Q: What does HSE06-D3(BJ) on r2SCAN+rVV10 geometries give for a parallel MoSi$_{2}$N$_{4}$ bilayer with the top layer displaced halfway from AbBcBbA BcCaCcB to AbBcBbA CaAbAaC registry (under a vertical pressure of 1 GPa, sites lettered from the bottom, anions in capitals) (remark: not checked against measurements; sensitive to the layer spacing, which this method didn't relax)?
A: The energy (enthalpy) relative to AbBcBbA BcCaCcB stacking is 20.99 meV per unit cell.

Task: estimate the r2SCAN+rVV10 result for a parallel WSi$_{2}$N$_{4}$ bilayer with the top layer displaced halfway from AbBcBbA BcCaCcB to AbBcBbA CaAbAaC registry (under a vertical pressure of 2 GPa, sites lettered from the bottom, anions in capitals) (remark: not checked against measurements).
Answer: energy (enthalpy) relative to AbBcBbA BcCaCcB stacking 19.69 meV per unit cell and interlayer separation measured between the facing planes of atoms 2.916 Å